Calculated properties

GaRh₃La₂ (R3̄m, #166); r2SCAN; reflectance (450 nm): 50 %; reflectance (550 nm): 55 %; reflectance (633 nm): 57 %; reflectance (650 nm): 57 %
InSc₂O (Cmcm, #63); r2SCAN; reflectance (450 nm): 45 %; reflectance (550 nm): 48 %; reflectance (633 nm): 49 %; reflectance (650 nm): 49 %
bcc elemental tin; r2SCAN; reflectance (450 nm): 90 %; reflectance (550 nm): 87 %; reflectance (633 nm): 86 %; reflectance (650 nm): 85 %
InPd₂RhSc₄ (R3̄m, #166); r2SCAN; reflectance (450 nm): 33 %; reflectance (550 nm): 39 %; reflectance (633 nm): 46 %; reflectance (650 nm): 48 %
TaSe3 (Pmmn); r²SCAN+rVV10; reflectance (450 nm): 35 %; reflectance (550 nm): 34 %; reflectance (633 nm): 35 %; reflectance (650 nm): 34 %
Ta4Nb2Mo (P-1); r2SCAN; reflectance (450 nm): 51 %; reflectance (550 nm): 52 %; reflectance (633 nm): 54 %; reflectance (650 nm): 55 %
GaMgCa₄ (C2/c, #15); r2SCAN; reflectance (450 nm): 55 %; reflectance (550 nm): 67 %; reflectance (633 nm): 70 %; reflectance (650 nm): 70 %
La2Ni4AuSi3 (P-4m2); r2SCAN; reflectance (450 nm): 44 %; reflectance (550 nm): 54 %; reflectance (633 nm): 56 %; reflectance (650 nm): 55 %
AuMg₂Sr (Cmcm, #63); r2SCAN; reflectance (450 nm): 68 %; reflectance (550 nm): 55 %; reflectance (633 nm): 58 %; reflectance (650 nm): 59 %
Zn₃CaSr (Cmcm, #63); r2SCAN; reflectance (450 nm): 66 %; reflectance (550 nm): 70 %; reflectance (633 nm): 72 %; reflectance (650 nm): 73 %
Mo₃WTe₂Se₂S₄ (P3m1, #156); r²SCAN+rVV10; reflectance (450 nm): 45 %; reflectance (550 nm): 41 %; reflectance (633 nm): 40 %; reflectance (650 nm): 40 %
Ni₂LaSi (R3̄m, #166); r2SCAN; reflectance (450 nm): 48 %; reflectance (550 nm): 53 %; reflectance (633 nm): 60 %; reflectance (650 nm): 61 %